Calculations on the Pd interstitial (Pd(i)) in beta-Si3N4 (under the most favourable growth conditions for the dopant, Δμ_Pd = -0.28 eV relative to the elemental phase) with r2SCAN with HSE06 band edges (remark: a lower state may be missing; not checked against measurements) yield a ΔE_f(q = +2) with the Fermi energy at the VBM of 0.65 eV, a ΔE_f(q = +1) with the Fermi energy at the VBM of 1.33 eV, a ΔE_f(q = 0) with the Fermi energy at the VBM of 3.13 eV, a ΔE_f(q = -1) with the Fermi energy at the VBM of 8.35 eV, a ΔE_f(q = -2) with the Fermi energy at the VBM of 13.30 eV and a defect formation energy at mid-gap of 3.13 eV.
Calculations on an O atom (neighbours Ga at 1.83 Å (which has 4 O), Ga at 1.83 Å (4 O), In at 2.20 Å (6 O)) in InGaZnO4 (amorphous, low density, 5.24 g/cm³) (no defects, quench #3, broadening = 1 eV, energy calibrated to expt. ZnO peak) with LAK with a full core hole on r2SCAN geometries (remark: not checked against measurements; a learned potential made the glass) yield an O K-edge XAS cross section at the maximum of the sole peak of 1.09 Mb.
With r2SCAN+rVV10, we obtain for InMe3 adsorbed on bare Ta(110) (coverage 0.81 per nm², reacted: split into InCH3 (on Ta) and 2 × CH3 (on Ta), 2 In-C bonds opened) (remark: this method missed its lab check; other products may be lower) a reactive adsorption energy from the gas (negative if exothermic) of -4.91 eV.
With rev-vdW-DF2, we obtain for Ru(chd)(CO)3 adsorbed on Ru(0001) precovered with 1.3 chd per nm² (1.59 nm² cell, chd: 1,3-cyclohexadiene) (remark: this method missed its lab check on clean surfaces; the search may have missed a lower arrangement of the layer) an adsorption energy E_ads (negative = bound) of -3.69 eV and a change in adsorption energy relative to the clean surface (positive = weaker binding) of 0.05 eV.
Calculations on a free-standing rutile (P42/mnm) TiO2(110) slab with 4 cation layers (both faces substituted, each with 2 × (NH instead of O) per 38 Å², 2×1 cell) with HSE06 on r2SCAN+rVV10 geometries (remark: not checked against measurements; sensitive to the arrangement of H; the k-mesh can miss a band edge) yield an E_vac − E_VBM averaged over both surfaces of 6.41 eV, an electron affinity averaged over both surfaces of 3.14 eV and a computed bandgap (counting any surface states) of 3.27 eV.
With harmonic transition-state theory on rev-vdW-DF2, we obtain for B–H bond scission in adsorbed BH to give adatoms on fluorine-precovered Ir(211) (14.6 F atoms/nm²) (lateral cell area: 1.09 nm²) (remark: this method missed its lab check on clean surfaces' barriers; the layer rearranges into a higher form than its reference, and a lower one may exist; the layer has a lower arrangement that the search missed; the layer rearranges into a lower form than its reference) a log10 of the rate constant of the forward reaction in s⁻¹ at 200 °C of 2.0, a log10 of the rate constant of the forward reaction in s⁻¹ at 300 °C of 3.9 and a log10 of the rate constant of the forward reaction in s⁻¹ at 400 °C of 5.3.
With harmonic transition-state theory on RPBE//rev-vdW-DF2, we obtain for the reaction MoCp(CO)2* → MoCp(CO)* + CO* on Mo(110) a log10 of the rate constant of the forward reaction in s⁻¹ at 200 °C of 2.6, a log10 of the rate constant of the forward reaction in s⁻¹ at 300 °C of 4.5 and a log10 of the rate constant of the forward reaction in s⁻¹ at 400 °C of 5.9.
With HSE06-D3(BJ)//r2SCAN+rVV10, we obtain for the reaction Zr* + 4 F* + 3 CH4(g) → Zr vacancy + ZrF(CH3)3(g) + 3 HF(g) at a top Zr atom (originally bonded to already come out onto the surface, 6.4 Å from its site, and has 6 F) on fluorinated monoclinic ZrO2(-111), with 18.0 F per nm² (in a rebuilt form of the surface, 1.33 nm² cell) (remark: r2SCAN+rVV10 missed its lab check on which materials etch; the surface has many rebuilt forms, and lower ones may exist; the surface is metastable, as it has a lower form) an overall reaction energy per removed atom of 9.52 eV.
Calculations on the aqueous conversion of [CoCl5(OH)]³⁻ (octahedral, singlet) to [CoCl5(OH)]³⁻ (octahedral, quintet) with r2SCAN-D4/SMD//B3LYP-D4 with no outer waters (remark: not checked against measurements; a closed shell was kept, though an open one is lower) yield a ΔG°(25 °C) of -16.5 kJ mol⁻¹.
Calculations on the reaction [I]* + MoCl5 → Cl* + [I]MoCl4* at a full inhibitor layer of iodoethane (bound by EtI → C2H4* + I* + ½ H2; 2.7 per nm²) on bare (110) face of tungsten (slab cell with a surface area of 1.48 nm²) with rev-vdW-DF2//r2SCAN+rVV10 (remark: not checked against measurements) yield a reaction energy to the adsorbed products, relative to the separated reactants of -1.02 eV and an overall energy change of reaction from isolated reactants to isolated products of 1.14 eV.
Calculations on an Al atom (bonded to 4 O at 1.72 to 2.02 Å; 1.8 Å from the defect's centre; 1.6 Å into the amorphous Al2O3 from the interface) at an O vacancy (charge 0; 1.9 Å into the amorphous Al2O3 from the interface) in a stack of amorphous HfO2 on amorphous Al2O3 with r2SCAN ΔSCF on HSE06 geometries (remark: atoms' shifts narrowly missed their lab check; one small model of the interface; the frozen core made Al's shifts 12% off in test molecules) yield an Al 2p BE shift (reference: mean peak position inside the amorphous Al2O3, defect absent) of -1.13 eV.
Calculations on gaseous Al(CH2SiMe3)Cl2 (name: dichloro(trimethylsilylmethyl)aluminium) with r2SCAN-D4//ωB97X-D3(BJ) (remark: not checked against measurements) yield an adiabatic IE with rearrangement upon ionization of 8.70 eV, an adiabatic electron affinity of 1.02 eV and a vertical photodetachment energy of the anion of 2.07 eV.